DFT results

formula	case	functional	remark	result
β-Si3N4(0001) slab with coverages of 6.0 nm⁻² for Si-H and 6.0 nm⁻² for NH	reaction Si-H* + HfCp(NMe2)3 → Si-NMe2* + HfH(C5H5)(NMe2)2 (HfCp(NMe2)3 = (cyclopentadienyl)tris(dimethylamido)hafnium), A = 1.50 nm² per cell	r²SCAN+rVV10	-	length of the new Si-N bond in the product 1.72 Å
clean (111) facet of Cu	reaction Ru(chd)(CO)3 → Ru(chd)(CO)2* + CO* (Ru(chd)(CO)3 = tricarbonyl(1,3-cyclohexadiene)ruthenium) at a full inhibitor layer of 3-hexyne (bound by hexyne → C6H9* + ½ H2; 2.7 per nm²), A = 1.48 nm² per cell	r²SCAN+rVV10	-	reacting Ru-C distance at the transition state 2.41 Å; reacting Ru-Cu distance at the transition state 5.54 Å; reacting C-Cu distance at the transition state 3.73 Å
a-HfO2 slab with 6.7 surface OH per nm²	reaction Hf(NMe2)4 → HfC8H24N4(H)* (in which the surface's O-H bond parts, with what it took from the surface in brackets; Hf(NMe2)4 = tetrakis(dimethylamido)hafnium) at a full inhibitor layer of butanoic acid (bound by nPrCOOH + OH* → C4H7O2* + H2O; 5.0 per nm²), surface cell area 1.19 nm², p = 10 Pa	transition-state theory on optB88-vdW//r²SCAN+rVV10	not checked against measurements; a higher saddle may lie on the way; a surface atom is drawn up, over an unknown barrier; an unconfirmed saddle; one patch of a glass that a learned potential made; with estimated vibrations	log10 of the rate constant of the reaction from the adsorbed state in s⁻¹ (250 °C) -21.0
amorphous TiO2 surface with 4.1 OH per nm², after Ru(cymene)(chd) adsorption via H transfer from O-H* to chd, giving O-Ru(cymene)(chd·H)*	reaction Ru(cymene)(chd·H)* + H2 → RuH(cymene)(chd·H)* + H* (with that H on an atom that held the fragment, and then RuC16H24 leaves to the gas), A = 1.46 nm² per cell	HSE06-D3(BJ)//r²SCAN+rVV10	not checked against measurements; one patch of a glass that a learned potential made	reaction energy (from the separated reactants to the adsorbed products) -0.12 eV; reaction energy (from the separated reactants to the separated products) 1.66 eV; desorption energy of the gaseous product 1.78 eV
a-Al2O3 slab with 7.2 surface OH per nm²	reaction O-H* + SiMe2Cl2 → O-SiMe2Cl* + HCl (SiMe2Cl2 = dichlorodimethylsilane), surface cell area 1.11 nm², p = 10 Pa	transition-state theory on optB88-vdW//r²SCAN+rVV10	r2SCAN+rVV10 missed its lab check on sticking probabilities; a lower path may exist; an adduct forms first, over the path's highest saddle; one patch of a glass that a learned potential made; the slab has a lower form	log10 of the reaction probability per collision (250 °C) -3.0
Ru(0001), with a quarter layer of O in hcp hollows (2×2)	reaction Ru(EtCp)2 → C14H17Ru* + H* (by C-H scission, on the surface's metal atoms; Ru(EtCp)2 = bis(ethylcyclopentadienyl)ruthenium) at a full inhibitor layer of aniline (bound by aniline → C6H6N* + ½ H2; 4.0 per nm²), less one molecule per cell,, 1.76 nm² cell	rev-vdW-DF2//r²SCAN+rVV10	not checked against measurements	transition-state energy (relative to the separated reactants) 0.51 eV; activation barrier (from the adsorbed state) 1.16 eV; shift of the transition-state energy by the inhibitor (inhibited less uninhibited surface, each at its best site) 1.32 eV; reaction energy (from the separated reactants to the adsorbed products) 0.26 eV
α-cristobalite SiO2(101) surface with 4.9 OCH3 groups per nm²	reaction MoOCl4 → MoOCl4* (with its Mo=O added across a bond of the surface's Si, which opens), A = 1.63 nm² per cell	HSE06-D3(BJ)//r²SCAN+rVV10	not checked against measurements	reaction energy (from the separated reactants to the adsorbed products) 1.02 eV
a-Si2N2O with NH2, OH and NH surface densities of 1.7, 3.4 and 3.4 nm⁻²	reaction O-H* + MoOCl4 → O-MoCl4(OH)*, surface cell area 1.18 nm², p = 10 Pa	transition-state theory on r²SCAN+rVV10	this method missed its lab check on sticking probabilities; a lower path may exist; its edge-sharing tetrahedra may be unusually reactive; one patch of a glass that a learned potential made; the slab has a lower form; with estimated vibrations	log10 of the prefactor of the reaction from the adsorbed state in s⁻¹ (250 °C) 12.1; log10 of the rate constant of the reaction from the adsorbed state in s⁻¹ (250 °C) 2.4
clean TiN(100)	reaction [C3H7Cl2Si]* + MoCl5 → Cl* + [C3H7Cl2Si]MoCl4* at a full inhibitor layer of trichloro(propyl)silane (bound by Si(nPr)Cl3 → SiC3H7Cl2* + Cl*; 1.7 per nm²), A = 1.78 nm² per cell	rev-vdW-DF2//r²SCAN+rVV10	not checked against measurements; in the adsorbed product the ligand only bridges to the surface	reaction energy (from the separated reactants to the adsorbed products) -2.31 eV
amorphous WO3 with 4.1 OH per nm² (a model of tungsten's native oxide), carrying the product of O-H* + Ru(cymene)(chd) → O-Ru(chd)(cymene·H)*	reaction Ru(chd)(cymene·H)* + H2 → RuH(chd)* + cymene·H2 (with further changes of bonds), A = 1.46 nm² per cell	r²SCAN+rVV10	one patch of a glass that a learned potential made; other bonds change too	length of the new Ru-H bond in the product 1.76 Å
hexagonal-phase La2O3(0001) hydroxylated to 10.0 OH groups/nm²	reaction [C4H9S]* + Ru(tmm)(CO)3 → [C4H9S]Ru(tmm)(CO)2* + CO (Ru(tmm)(CO)3 = tricarbonyl(trimethylenemethane)ruthenium) at a full inhibitor layer of butanethiol (bound by BuSH + OH* → C4H9S* + H2O; 5.8 per nm²), surface cell area 1.20 nm², p = 10 Pa	transition-state theory on HSE06-D3(BJ)//r²SCAN+rVV10	not checked against measurements; from a constrained structure, not a true saddle; the final products' energy is unknown; the slab has a lower form; the surface has many forms, and lower ones may exist; with estimated vibrations	log10 of the net rate per site in s⁻¹, ignoring competing reactions (150 °C) -73.8; log10 of the net rate per site in s⁻¹, ignoring competing reactions (250 °C) -60.0; log10 of the net rate per site in s⁻¹, ignoring competing reactions (350 °C) -50.6
bare W(110)	reaction WCl5 → WCl4* + Cl* at a full inhibitor layer of aniline (bound by aniline → C6H6N* + ½ H2; 2.7 per nm²), less one molecule per cell,, 1.48 nm² cell, gas at 10 Pa	transition-state theory on r²SCAN+rVV10	not checked against measurements; an upper limit; with estimated vibrations	log10 of the reaction probability per collision (400 °C) 0.0